First-principles data

1. In2Pd5Sc [#139], neutral In-site vacancy (VIn), 32-atom cell: LDA near-Fermi-level density of states (DOS, window half-width ≈ 0.4 eV) 0.394 states/eV per atom
2. AgPt3La2Si4 [#115], substitutional Ge impurity at the Si site (GeSi) (site 1 of 3), 25% Ge: vdW-DF-cx near-Fermi-level density of states (DOS, window half-width ≈ 0.4 eV) 0.455 states/eV per atom
3. T′-CuLa2O4 [#139], substitutional Na impurity at the La site (NaLa), 1 in 10: HSE06 near-Fermi-level density of states (DOS, window half-width ≈ 0.4 eV) 0.396 states/eV per atom
4. LaTiPO [P4/nmm]: r2SCAN near-Fermi-level density of states (DOS, window half-width ≈ 0.4 eV) 0.458 states/eV per atom
5. ScTi2InC [P2/m]: r2SCAN-L near-Fermi-level density of states (DOS, window half-width ≈ 0.4 eV) 0.699 states/eV per atom
6. NiRu2Mo [#123], neutral Ni-site vacancy (VNi), 32-atom cell: HSE06 near-Fermi-level density of states (DOS, window half-width ≈ 0.4 eV) 0.545 states/eV per atom
7. Cu2Ir7Y2La [#12]: PBEsol near-Fermi-level density of states (DOS, window half-width ≈ 0.4 eV) 0.719 states/eV per atom
8. ZrTi2Co6P6 [Fmmm]: PBEsol (remark: doubtful: it relaxed to a cell whose proportions differ from the given one's by over 8%) near-Fermi-level density of states (DOS, window half-width ≈ 0.4 eV) 0.657 states/eV per atom, spin polarization around the Fermi energy 5.74 %, highest spin moment of any atom 0.426 μB, ZrCo2P2–TiCo2P2 mixing energy (I4/mmm endmembers as reference) 4.216 meV/atom
9. Nb2Ta4HfC7 [#2], neutral H at an interstitial site (H_i), 28-atom cell: PBEsol near-Fermi-level density of states (DOS, window half-width ≈ 0.4 eV) 0.282 states/eV per atom
10. WNbS4 [#8]: HSE06+D3(BJ) near-Fermi-level density of states (DOS, window half-width ≈ 0.4 eV) 0.294 states/eV per atom
11. Ti2Hf4CN5 [#156], neutral Hf-site vacancy (VHf) (site 4 of 4), 48-atom cell: PBEsol near-Fermi-level density of states (DOS, window half-width ≈ 0.4 eV) 0.293 states/eV per atom
12. CoRh5Mg2B2 [#127], neutral Mg-site vacancy (VMg), 40-atom cell: AM05 near-Fermi-level density of states (DOS, window half-width ≈ 0.4 eV) 0.649 states/eV per atom, spin polarization around the Fermi energy -32.09 %, cell spin magnetic moment 10.95 μB, highest spin moment of any atom 1.972 μB
13. VZrHf5N7 [#160], substitutional O impurity at the N site (O_N) (site 6 of 7), 14.3% O: SCAN+rVV10 (remark: not the ground state; doubtful) near-Fermi-level density of states (DOS, window half-width ≈ 0.4 eV) 0.410 states/eV per atom
14. YAu2GaAl [P4/nmm], neutral Al vacancy, 30-atom cell: HSEsol near-Fermi-level density of states (DOS, window half-width ≈ 0.4 eV) 0.412 states/eV per atom
15. Al6Ag6Ca [#12], neutral Al-site vacancy (VAl) (site 2 of 2), 26-atom cell: r2SCAN near-Fermi-level density of states (DOS, window half-width ≈ 0.4 eV) 0.293 states/eV per atom
16. SnCdPb2Te4 [#99], neutral Sn antisite on the Pb site (SnPb) (site 2 of 2), 32-atom cell: mBEEF near-Fermi-level density of states (DOS, window half-width ≈ 0.4 eV) 0.133 states/eV per atom
17. AlCo4W [#164], substitutional Fe impurity at the Co site (FeCo) (site 2 of 3), 1 in 24: r2SCAN near-Fermi-level density of states (DOS, window half-width ≈ 0.4 eV) 0.919 states/eV per atom, spin polarization around the Fermi energy -39.02 %, cell spin magnetic moment 41.86 μB, highest spin moment of any atom 2.737 μB
18. Rb2NaNbOF5 [I4mm], neutral F vacancy (2-fold site), 30-atom cell: HSEsol (remark: doubtful: the average over energy may be far from the value at the Fermi level itself, and can even change the other way) near-Fermi-level density of states (DOS, window half-width ≈ 0.4 eV) 0.286 states/eV per atom
19. Ga4PdSc [#11]: r2SCAN near-Fermi-level density of states (DOS, window half-width ≈ 0.4 eV) 0.271 states/eV per atom
20. Ta2TiSi2 [#127]: HSE06 near-Fermi-level density of states (DOS, window half-width ≈ 0.4 eV) 0.230 states/eV per atom
21. Pd5CrTe [#123], neutral Te-site vacancy (VTe), 28-atom cell: TASK (remark: not the ground state) near-Fermi-level density of states (DOS, window half-width ≈ 0.4 eV) 0.852 states/eV per atom, spin polarization around the Fermi energy 49.84 %, cell spin magnetic moment 15.45 μB, highest spin moment of any atom 3.874 μB
22. Cu3Au-type InNi3, substitutional Zr impurity at the Ni site (ZrNi), 1 in 24: r2SCAN+rVV10 near-Fermi-level density of states (DOS, window half-width ≈ 0.4 eV) 0.826 states/eV per atom, spin polarization around the Fermi energy -29.59 %, cell spin magnetic moment 3.624 μB, highest spin moment of any atom 0.479 μB
23. Pd7Y [#225]: optPBE-vdW (remark: doubtful) near-Fermi-level density of states (DOS, window half-width ≈ 0.4 eV) 1.087 states/eV per atom
24. FeRuLa2Si4 [#38]: HSE06 near-Fermi-level density of states (DOS, window half-width ≈ 0.4 eV) 0.359 states/eV per atom
25. VMo3S4Se4 [#44], substitutional W impurity at the Mo site (W_Mo) (next to 4 S and 2 Se), 1 in 6: GFN1-xTB (tight binding) (remark: doubtful: it relaxed to a cell whose proportions differ from the given one's by over 8%) near-Fermi-level density of states (DOS, window half-width ≈ 0.4 eV) 0.497 states/eV per atom
26. Ag2Ca4Sr [#11]: PBEsol near-Fermi-level density of states (DOS, window half-width ≈ 0.4 eV) 0.861 states/eV per atom, G_H 10.92 GPa, VRH-averaged elastic modulus E 28.62 GPa, ν_VRH 0.311, v_L (polycrystal) 3.443 km/s, transverse acoustic velocity v_T in polycrystalline form 1.804 km/s
27. Cu5Pt [#8], neutral Cu antisite on the Pt site (CuPt), 36-atom cell: HSE06 near-Fermi-level density of states (DOS, window half-width ≈ 0.4 eV) 0.254 states/eV per atom
28. Sn5Ge8Si [Imm2], Al substituting for Ge (site 6 of 8), 1 in 16: r2SCAN near-Fermi-level density of states (DOS, window half-width ≈ 0.4 eV) 0.122 states/eV per atom
29. AlGaIn4Sb6 [#5]: r2SCAN near-Fermi-level density of states (DOS, window half-width ≈ 0.4 eV) 0.375 states/eV per atom
30. AgRuO3 [#47], neutral H at an interstitial site (H_i), 30-atom cell: LDA near-Fermi-level density of states (DOS, window half-width ≈ 0.4 eV) 0.579 states/eV per atom
31. Pt14HfMg [#123], neutral Pt-site vacancy (VPt) (site 1 of 5), 32-atom cell: PBEsol near-Fermi-level density of states (DOS, window half-width ≈ 0.4 eV) 1.056 states/eV per atom
32. ScPdSi [Pnma]: PBEsol near-Fermi-level density of states (DOS, window half-width ≈ 0.4 eV) 0.637 states/eV per atom